According to rev-vdW-DF2, the reaction Si2H6* → SiH3SiH2* + H* on Si-terminated TaSi2(10-12) precovered with 7.9 CH3 per nm² (1.53 nm² cell) (remark: the layer has a lower arrangement that the search missed; the layer rearranges into a higher form than its reference, and a lower one may exist; the barrier may be too low, as DFT didn't follow the whole path) has a Si-H separation at the saddle point for the dissociating bond of 2.08 Å, a rigid-slab imaginary frequency at the first-order saddle point, given as a positive number of 116 1/cm, a net Bader charge on the adsorbate in the activated complex of -0.75 e and a ZPE difference between transition state and initial state of -0.06 eV. According to rev-vdW-DF2, the reaction SiH(CH3)3* → Si(CH3)3* + H* on Ir(111) precovered with 1.9 hfac per nm² (1.61 nm² cell, hfac: hexafluoroacetylacetonate) has a Si-H separation at the saddle point for the dissociating bond of 1.71 Å, a rigid-slab imaginary frequency at the first-order saddle point, given as a positive number of 19 1/cm, a net Bader charge on the adsorbate in the activated complex of 0.37 e and a ZPE difference between transition state and initial state of 0.01 eV. At the rev-vdW-DF2 level, the dissociation of adsorbed SiH4 into adsorbed SiH3 and H on the F-covered, Si-terminated NbSi2(10-12) surface (16.3 F nm⁻²) (slab area 1.53 × 10⁻¹⁴ cm² per cell) (remark: the layer has a lower arrangement that the search missed; the surface itself rearranges; the layer rearranges into a higher form than its reference, and a lower one may exist; may include a further rebuilding of the surface) shows a Si-H separation at the saddle point for the dissociating bond of 1.95 Å, a rigid-slab imaginary frequency at the first-order saddle point, given as a positive number of 770 1/cm, a net Bader charge on the adsorbate in the activated complex of -0.02 e and a ZPE difference between transition state and initial state of -0.04 eV.